Formula & Space group & Case & Method & Remark & Result \\
\hline
V2Pt9Au & P4/mmm & - & r²SCAN & - & density of electronic states g(E) within roughly 0.4 eV on either side of the Fermi level 0.887 states/eV per atom; spin polarization near the Fermi level 29.36 %; largest atomic spin magnetic moment 1.372 μ_B \\
rhombohedral Al2Fe5 & R-3m, no. 166 & - & HSE06 & - & density of electronic states g(E) within roughly 0.4 eV on either side of the Fermi level 0.311 states/eV per atom; spin polarization near the Fermi level -34.56 %; largest atomic spin magnetic moment 3.006 μ_B \\
monoclinic Al4Cu2Ir2Ru & C2, no. 5 & - & HSE06 & - & density of electronic states g(E) within roughly 0.4 eV on either side of the Fermi level 0.516 states/eV per atom \\
trigonal Ga3In2NiY3 & P31m, no. 157 & Zn_{Ga}, 1 in every 9 substituted & PBEsol & - & density of electronic states g(E) within roughly 0.4 eV on either side of the Fermi level 0.398 states/eV per atom \\
rhombohedral C2N2TaTi3 & R-3m, no. 166 & V_{Ti}[0] (next to 6 N), cell size N_atoms = 32 & r²SCAN & - & density of electronic states g(E) within roughly 0.4 eV on either side of the Fermi level 0.277 states/eV per atom \\
Mg2Ag3Cd3 & P-6m2 & neutral Ag-on-Mg antisite (site 2 of 2), 24-atom cell & r2SCAN+D3(BJ) & doubtful & density of electronic states g(E) within roughly 0.4 eV on either side of the Fermi level 0.268 states/eV per atom \\
rhombohedral Ag2Mg2Sn2Sr & R-3m, no. 166 & Mg_{Sr}[0], cell size N_atoms = 28 & optB88-vdW & - & density of electronic states g(E) within roughly 0.4 eV on either side of the Fermi level 0.263 states/eV per atom \\
Co2Al3Si & Fd-3m & - & HSE06 & - & density of electronic states g(E) within roughly 0.4 eV on either side of the Fermi level 0.261 states/eV per atom \\
Zr8C3N2 & C2/m & neutral C interstitial, 26-atom cell & GAM & - & density of electronic states g(E) within roughly 0.4 eV on either side of the Fermi level 0.336 states/eV per atom \\
tetragonal Ni2PtRh5 & I4/mmm, no. 139 & V_{Ni}[0], cell size N_atoms = 32 & r²SCAN & - & density of electronic states g(E) within roughly 0.4 eV on either side of the Fermi level 1.135 states/eV per atom; spin polarization near the Fermi level -31.09 %; net μ_spin per cell 18.35 μ_B; largest atomic spin magnetic moment 1.064 μ_B \\
triclinic Al6As4GaP3 & P-1, no. 2 & P_{As}[0] (next to 5 Al and 1 Ga), cell size N_atoms = 28 & HSEsol & - & density of electronic states g(E) within roughly 0.4 eV on either side of the Fermi level 0.295 states/eV per atom \\
trigonal C2CrMo3N2 & P3m1, no. 156 & N_{C}[0] (next to 6 Mo), cell size N_atoms = 32 & PBEsol & - & density of electronic states g(E) within roughly 0.4 eV on either side of the Fermi level 0.386 states/eV per atom \\